With MACE-MPA-0 (machine-learned potential), we obtain for hexagonal O2 Si1 [P6₂22] an energy relative to the Ima2 phase of 6.20 meV per atom.